Computed values

fully NH-covered TiN(111), with NH on the N sites that continue the bulk lattice, N atom (bonded to N and 3 Ti of the surface) of adsorbed atomic N, adsorbed at an areal density of 1.08/nm² | RPBE ΔSCF on r2SCAN+rVV10 geometries (remark: its lab check passed, but had no case like this; an idealized termination; a bond of the surface opens) | core-level N 1s binding energy (from the Fermi level, calibrated to one measured line): 397.45 eV | core-level N 1s binding-energy shift (relative to the substrate's own line): 0.23 eV
amorphous Si2N2O with 1.7 NH2, 3.4 OH and 3.4 NH per nm², surface N atom (bonded to H and 3 Si; donating an H bond to O; 2.0 Å below the adsorbate-free surface's top heavy atom) beside intact adsorbed HfI4, coverage 0.85 per nm² | r2SCAN ΔSCF on r2SCAN+rVV10 geometries (remark: its lab check passed, but had no case like this; one small patch, and a learned potential made the glass; the surface is metastable, as it has a lower form; a bond of the surface opens) | core-level N 1s binding energy (from the vacuum level of the adsorbate-free surface, calibrated to one measured line): 403.92 eV | core-level N 1s binding-energy shift (relative to the substrate's own line): 1.72 eV | initial-state part of the N 1s shift (relative to the substrate's own line): 1.64 eV | final-state (screening) part of the N 1s shift (relative to the substrate's own line): 0.08 eV
dimerized Si(100) (2×1) with a monolayer of H, one on each dimer atom, N atom (in C9H17N2Zr; bonded to 2 C and Zr; one of 2 alike) of the adsorbed product of the step Si-H* + ZrCp(NMe2)3 → Si-Zr(C5H5)(NMe2)2* + HNMe2, adsorbed at an areal density of 0.85/nm² | PBEsol ΔSCF on r2SCAN+rVV10 geometries (remark: its lab check passed, but had no case like this; the product may have lower forms) | core-level N 1s binding energy (from the vacuum level of the adsorbate-free surface, calibrated to one measured line): 402.92 eV
clean anatase-TiO2(101) slab, N atom (bonded to 2 C, and to Ti of the surface) of intact adsorbed pyridine, adsorbed at an areal density of 0.86/nm² | r2SCAN ΔSCF on r2SCAN+rVV10 geometries | core-level N 1s binding energy (from the vacuum level of the adsorbate-free surface, calibrated to one measured line): 405.13 eV
NH2/H-terminated GaN(10-10) (one NH2 on each top-layer Ga, one H on each top-layer N), surface N atom (bonded to 3 Ga, and to Ga of the adsorbate; 1.7 Å below the adsorbate-free surface's top heavy atom) beside the adsorbed product of the step N-GaMe2* + NH3 → N-GaMe(NH2)* + CH4 (earlier: GaMe3 binds at N-H and loses Me as CH4), adsorbed at an areal density of 1.01/nm² | PBEsol ΔSCF on r2SCAN+rVV10 geometries (remark: its lab check passed, but had no case like this; the product may have lower forms) | core-level N 1s binding energy (from the vacuum level of the adsorbate-free surface, calibrated to one measured line): 401.30 eV | core-level N 1s binding-energy shift (relative to the substrate's own line): 0.06 eV
OH-terminated α-cristobalite SiO2(101) bearing 4.9 single Si–OH groups per square nanometer, N atom (in C4H11N2Sb; bonded to 2 C and Sb) of the adsorbed product of the step O-Sb(NMe2)2* + H → O-Sb(NMe2)(NMeCH2)* + H2 (earlier: Sb(NMe2)3 binds at O-H and loses NMe2 as HNMe2), adsorbed at an areal density of 0.61/nm² | HSE06 ΔSCF on r2SCAN+rVV10 geometries (remark: its lab check passed, but had no case like this; the product may have lower forms; less sure, as electrons probably drifted into a level that the hole pulls down) | core-level N 1s binding energy (from the vacuum level of the adsorbate-free surface, calibrated to one measured line): 404.56 eV
monoclinic ZrO2(-111) hydroxylated to 4.5 bridged OH groups/nm², N atom (bonded to 2 C and Hf; one of 2 alike) of intact adsorbed Hf(NMe2)4, adsorbed at an areal density of 0.75/nm² | PBEsol ΔSCF on r2SCAN+rVV10 geometries (remark: its lab check passed, but had no case like this; a bond of the surface opens) | core-level N 1s binding energy (from the vacuum level of the adsorbate-free surface, calibrated to one measured line): 402.39 eV
bare (0001) face of beta-Si3N4, N atom (bonded to 3 Si) of intact adsorbed trisilylamine, adsorbed at an areal density of 0.67/nm² | HSE06 ΔSCF on r2SCAN+rVV10 geometries (remark: its lab check passed, but had no case like this; the surface is metastable, as it has a lower form; at best metastable, as a reacted form is lower) | core-level N 1s binding energy (from the vacuum level of the adsorbate-free surface, calibrated to one measured line): 404.52 eV | core-level N 1s binding-energy shift (relative to the substrate's own line): 1.87 eV
fluorinated monoclinic HfO2(001) with 7.6 × 10¹⁴ bridging F atoms/cm², N atom (bonded to H and 2 C, and to Hf of the surface; donating an H bond to O) of intact adsorbed HNMe2, adsorbed at an areal density of 0.95/nm² | PBEsol ΔSCF on r2SCAN+rVV10 geometries (remark: its lab check passed, but had no case like this; one of several forms of this termination; the surface is metastable, as it has a lower form) | core-level N 1s binding energy (from the vacuum level of the adsorbate-free surface, calibrated to one measured line): 405.65 eV
bare Al(111), N atom (bonded to 3 Al of the surface) of reacted NO (split into N (on Al) and O (on Al)), coverage 0.91 per nm² | RPBE ΔSCF on r2SCAN+rVV10 geometries (remark: its lab check passed, but had no case like this; other products may be lower) | core-level N 1s binding energy (from the Fermi level, calibrated to one measured line): 395.60 eV
amorphous Ta2O5 film with TiN(001) top and bottom electrodes and 5.2 × 10¹⁴ cm⁻² of extra oxygen, N atom (bonded to 6 Ti at 2.08 to 2.30 Å; 2.9 Å from the defect's centre; 2.1 Å into the electrode from the electrode's outer plane) at an N vacancy (in the electrode's outer plane) in a stack | r2SCAN ΔSCF (remark: atoms' shifts narrowly missed their lab check; one small model of the interface) | core-level N 1s binding energy (from the Fermi level, calibrated to one measured line): 397.09 eV | core-level N 1s binding-energy shift (relative to the mean line inside the electrode without the defect): -0.17 eV
Ge(100)-(2×1), with one OH and one H on each dimer, and every OH on the same side of the row, N atom (in F2N; bonded to 2 F, and to Ge of the surface) of reacted NF3 (split into F2N (on Ge) and F (on Ge)), coverage 0.78 per nm² | HSE06 ΔSCF on r2SCAN+rVV10 geometries (remark: other products may be lower; less sure, as electrons probably drifted into a level that the hole pulls down) | core-level N 1s binding energy (from the vacuum level of the adsorbate-free surface, calibrated to one measured line): 407.19 eV
pristine Mo(110), N atom (bonded to C and Ta, and to Mo of the surface) of intact adsorbed Ta(NtBu)(NEt2)3, adsorbed at an areal density of 0.65/nm² | RPBE ΔSCF on r2SCAN+rVV10 geometries (remark: its lab check passed, but had no case like this) | core-level N 1s binding energy (from the Fermi level, calibrated to one measured line): 396.95 eV
TiN(111)/o-Hf0.5Zr0.5O2/TiN(111) heterostructure with extra O at an areal density of 5.6 nm⁻², N atom (bonded to 6 Ti at 2.05 to 2.14 Å; 3.0 Å from the defect's centre; 1.1 Å into the electrode from the electrode's outer plane that the polarization points towards) at C on N's site (1.1 Å into the electrode from the electrode's outer plane that the polarization points towards) in a stack | r2SCAN ΔSCF (remark: atoms' shifts narrowly missed their lab check; one small model of the interface; the oxide has a head-to-head domain wall) | core-level N 1s binding energy (from the Fermi level, calibrated to one measured line): 397.54 eV | core-level N 1s binding-energy shift (relative to the mean line inside the electrode without the defect): 0.57 eV
bare Rh(111), N atom (in C4H10NSi; bonded to 2 C and Si) of reacted SiH3(NEt2) (split into C4H10NSi (on Rh) and 3 × H (on Rh)), coverage 1.01 per nm² | PBEsol ΔSCF on r2SCAN+rVV10 geometries (remark: its lab check passed, but had no case like this; other products may be lower) | core-level N 1s binding energy (from the Fermi level, calibrated to one measured line): 398.19 eV
pristine W(110), N atom (bonded to 2 C and Ti, and to W of the surface; one of 3 alike) of intact adsorbed Ti(NMe2)4, adsorbed at an areal density of 0.88/nm² | PBEsol ΔSCF on r2SCAN+rVV10 geometries (remark: its lab check passed, but had no case like this; at best metastable, as a reacted form is lower) | core-level N 1s binding energy (from the Fermi level, calibrated to one measured line): 398.81 eV